First-principles data

r2SCAN ΔSCF on HSE06 geometries run on Si3N4 on Si(111), N atom (bonded to 1 H at 1.01 Å and 2 Si at 1.68 to 1.72 Å; 3.2 Å from the defect's centre; 5.0 Å into the amorphous Si3N4 from the other interface) at an N vacancy (charge +1; 4.2 Å into the amorphous Si3N4 from the interface) in a stack (remark: atoms' shifts narrowly missed their lab check; one small model of the interface; atoms move off their sites) finished: ΔBE(N 1s) vs. the interior mean of defect-free amorphous Si3N4 = 0.52 eV
TASK on r2SCAN geometries run on GaSb (F-43m) with C on 3.12% of the Ga sites (5.5×10²⁰ cm⁻³), periodic array of neutral dopants, at the undoped r2SCAN+rVV10 lattice, no spin-orbit coupling (remark: not checked against measurements; its carriers are neither clearly free nor bound) finished: calculated center of gravity of the in-gap impurity band relative to the valence-band maximum = 0.64 eV, calculated E_bottom(in-gap impurity band) − EV = 0.00 eV, calculated top of the impurity band in the band gap, measured from the valence band maximum = 0.80 eV, in-gap impurity band (IB) occupancy = 51 %, fraction of the in-gap impurity band localized on C = 13 %, in-gap IB weight on the NN atoms of C = 38 %